DFT results

According to r2SCAN, TiNiSi₂ (titanium nickel silicide) (P4/mmm) has a N(E) within ~0.2 eV of EF of 0.458 states/eV per atom and an average vF of 4.238 10⁵ m/s.
According to PBE, CrPtS4 (P2/m) (+1.5% uniaxial strain along [001]) has a N(E) within ~0.2 eV of EF of 0.418 states/eV per atom, a spin polarization around the Fermi energy of 31.57 % and a largest on-site spin moment of 2.939 Bohr magnetons.
According to LAK, AuSn₄ intermetallic (Ccce) (cell parameters taken from IrSn₄) (remark: doubtful) has a N(E) within ~0.2 eV of EF of 0.339 states/eV per atom.
According to PBEsol, PtCo₃Si₄ (platinum cobalt silicide) (Amm2) has a N(E) within ~0.2 eV of EF of 0.589 states/eV per atom, a spin polarization around the Fermi energy of -29.08 % and a largest on-site spin moment of 0.427 Bohr magnetons.